Formula & Symmetry & Functional & Remark & Calculated VBM–CBM gap [eV] \\
\hline
Li2NdErSe4 & P2/m & r2SCAN meta-GGA & 4f levels left out & 1.84 \\